Crystal	Symmetry	Theory	Formation energy [eV/atom]
TlAgCdS2	P2/c	LDA	-0.36